Calculated properties

[r2SCAN+rVV10 + transition-state theory with a kT/h prefactor] V_O near the a-HfO2/1L-MoS2 interface, 3.1 Å into the amorphous HfO2 from interface 1, total charge +1, reaction: H in the O vacancy → the vacancy + H on a nearby anion (remark: one path at one site in one model; not checked against measurements): log10 of the zero-point-energy-corrected forward reaction frequency in Hz (s⁻¹) at 125 °C = -17.7, log10 of the zero-point-energy-corrected forward reaction frequency in Hz (s⁻¹) at 400 °C = -4.9
[HSE06 + transition-state theory with a kT/h prefactor] oxygen vacancy (V_O) close to the interface between amorphous Al2O3 and amorphous InGaZnO4, 6.6 Å into the amorphous InGaZnO4 from interface 2, total charge +1, reaction: H in the O vacancy → the vacancy + H on a nearby anion (remark: one path at one site in one model; not checked against measurements): log10 of the zero-point-energy-corrected forward reaction frequency in Hz (s⁻¹) at 125 °C = -6.4, log10 of the zero-point-energy-corrected forward reaction frequency in Hz (s⁻¹) at 400 °C = 1.7, log10(k_reverse [s⁻¹]) at 125 °C, incl. ZPE = -3.2, log10(k_reverse [s⁻¹]) at 400 °C, incl. ZPE = 3.6
[HSE06 + transition-state theory with a kT/h prefactor] an O vacancy near the interface of amorphous Al2O3 on amorphous InGaZn4O7, 0.2 Å into the amorphous InGaZn4O7 from interface 2, total charge 0, reaction: the O vacancy + H2 → 2 H on its cations (remark: one path at one site in one model; an end point may not be fully relaxed; not checked against measurements): log10 of the zero-point-energy-corrected forward reaction frequency in Hz (s⁻¹) at 125 °C = 4.5, log10 of the zero-point-energy-corrected forward reaction frequency in Hz (s⁻¹) at 400 °C = 8.2
[HISS + transition-state theory with a kT/h prefactor] Si2N• center near the Si4O5N2/Si(001) interface, 3.7 Å into the amorphous Si4O5N2 from interface 2, total charge 0, reaction: N-H → bare N + H on a nearby anion (remark: one path at one site in one model; not checked against measurements): log10 of the zero-point-energy-corrected forward reaction frequency in Hz (s⁻¹) at 125 °C = -25.7, log10 of the zero-point-energy-corrected forward reaction frequency in Hz (s⁻¹) at 400 °C = -9.7, log10(k_reverse [s⁻¹]) at 125 °C, incl. ZPE = 8.6, log10(k_reverse [s⁻¹]) at 400 °C, incl. ZPE = 10.6
[HISS + transition-state theory with a kT/h prefactor] SiO2 on biaxially strained Si0.5Ge0.5(001) (in-plane lattice constant of Si), Si dangling bond (backed by two Si and one Ge, a centre of the Pb family) near the interface, 0.9 Å into the Si0.5Ge0.5 from interface 1, total charge 0, reaction: Si• + H2 → Si-H + H (remark: one path at one site in one model; the released atom ends up bonded, not free; the reactants have a lower arrangement; the same calculation in HSE06 missed its lab check): log10 of the zero-point-energy-corrected forward reaction frequency in Hz (s⁻¹) at 125 °C = 1.1, log10 of the zero-point-energy-corrected forward reaction frequency in Hz (s⁻¹) at 400 °C = 6.1
[HSE06 + transition-state theory with a kT/h prefactor] a Si dangling bond (backed by three C) near the interface of SiO2 on the polar faces of 4H-SiC (model 3), 0.6 Å into the 4H-SiC from interface 1, the Si face, (0001), of 4H-SiC against SiO2, total charge 0, reaction: Si-H → bare Si + H in a nearby bond (remark: one path at one site in one model; the bonds that change differ from those named; this method missed its lab check): log10 of the zero-point-energy-corrected forward reaction frequency in Hz (s⁻¹) at 125 °C = -41.2, log10 of the zero-point-energy-corrected forward reaction frequency in Hz (s⁻¹) at 400 °C = -18.9, log10(k_reverse [s⁻¹]) at 125 °C, incl. ZPE = 9.6, log10(k_reverse [s⁻¹]) at 400 °C, incl. ZPE = 11.2
[HISS + transition-state theory with a kT/h prefactor] a Ge dangling bond (backed by two Si and one Ge) near the interface of SiO2 on relaxed Si0.75Ge0.25(001), 0.9 Å into the Si0.75Ge0.25 from interface 1, total charge 0, reaction: Ge• + H2 → Ge-H + H (remark: one path at one site in one model; the released atom ends up bonded, not free; an end point may not be fully relaxed; the same calculation in HSE06 missed its lab check): log10 of the zero-point-energy-corrected forward reaction frequency in Hz (s⁻¹) at 125 °C = -3.0, log10 of the zero-point-energy-corrected forward reaction frequency in Hz (s⁻¹) at 400 °C = 3.8, log10(k_reverse [s⁻¹]) at 125 °C, incl. ZPE = 7.5, log10(k_reverse [s⁻¹]) at 400 °C, incl. ZPE = 9.9
[HSE06 + transition-state theory with a kT/h prefactor] Ga dangling bond back-bonded to three N atoms near the interface of SiO2 on the polar faces of Al0.25Ga0.75N, 0.6 Å into the Al0.25Ga0.75N from interface 1, the metal face, (0001), of Al0.25Ga0.75N against SiO2, total charge 0, reaction: Ga• + H2 → Ga-H + H (remark: one path at one site in one model; the H2 is bound to the site; the released atom ends up bonded, not free; not checked against measurements): log10 of the zero-point-energy-corrected forward reaction frequency in Hz (s⁻¹) at 125 °C = 1.5, log10 of the zero-point-energy-corrected forward reaction frequency in Hz (s⁻¹) at 400 °C = 6.4, log10(k_reverse [s⁻¹]) at 125 °C, incl. ZPE = 3.4, log10(k_reverse [s⁻¹]) at 400 °C, incl. ZPE = 7.5
[HISS + transition-state theory with a kT/h prefactor] O vacancy near the interface of SiO2 on relaxed Si0.25Ge0.75(001), 0.1 Å into the Si0.25Ge0.75 from interface 1, total charge 0, reaction: Si-Si + H2 → Si-H + H-Si (remark: one path at one site in one model; the reactants have a lower arrangement; not checked against measurements): log10 of the zero-point-energy-corrected forward reaction frequency in Hz (s⁻¹) at 125 °C = -7.8, log10 of the zero-point-energy-corrected forward reaction frequency in Hz (s⁻¹) at 400 °C = 0.9
[RPBE + transition-state theory with a kT/h prefactor] regular Si-O bond near the interface of HfO2/SiO2 on Si0.75Ge0.25(001) strained to Si, 0.5 Å into the amorphous SiO2 from interface 1, the upper (001) face of Si0.75Ge0.25 against SiO2, total charge 0, reaction: Si-O + H2O → Si-OH + H-O (remark: one path at one site in one model; not checked against measurements): log10 of the zero-point-energy-corrected forward reaction frequency in Hz (s⁻¹) at 125 °C = -19.7, log10 of the zero-point-energy-corrected forward reaction frequency in Hz (s⁻¹) at 400 °C = -6.1
[r2SCAN + transition-state theory with a kT/h prefactor] normal O site near the interface of an amorphous HfO2 film on amorphous InGaZn4O7, 3.1 Å into the amorphous HfO2 from interface 2, total charge +1, reaction: O-H → H on another O, sought towards the channel's middle (remark: one path at one site in one model; not checked against measurements): log10 of the zero-point-energy-corrected forward reaction frequency in Hz (s⁻¹) at 125 °C = 10.9, log10 of the zero-point-energy-corrected forward reaction frequency in Hz (s⁻¹) at 400 °C = 11.9
[HISS + transition-state theory with a kT/h prefactor] oxygen vacancy (V_O) close to the interface between amorphous ZrO2 and amorphous SiO2, 0.3 Å into the amorphous ZrO2 from interface 1, total charge +1, reaction: H in the O vacancy → the vacancy + H on a nearby anion (remark: one path at one site in one model; may include a change elsewhere in the stack; not checked against measurements): log10 of the zero-point-energy-corrected forward reaction frequency in Hz (s⁻¹) at 125 °C = -14.7, log10 of the zero-point-energy-corrected forward reaction frequency in Hz (s⁻¹) at 400 °C = -3.2